We ran r²SCAN on an O vacancy with 2 N in place of 2 O beside it near the interface of monoclinic HfO2(001) on amorphous SiO2 (0.7 Å into the monoclinic HfO2 from interface 1) (remark: one site in one model; not checked against measurements) and found that its passivation reaction energy (negative if exothermic) exchanging atoms with N2 molecules and O2 molecules (Fermi level at mid-gap of monoclinic HfO2) is 7.19 eV.

When a near-interface O vacancy with 2 N substituted for 2 O beside it, for amorphous Al$_{2}$O$_{3}$ on amorphous SiO$_{2}$ (0.6 Å deep in a-Al$_{2}$O$_{3}$, measured from interface 1) is calculated with HISS (remark: one site in one model; a lower structure may be missing; includes a wider rearrangement of the stack; not checked against measurements), the reaction energy for passivation with N$_{2}$ and O$_{2}$ molecules as sources and sinks of atoms (negative if exothermic), E$_{F}$ at mid-gap of amorphous Al$_{2}$O$_{3}$ is 7.07 eV.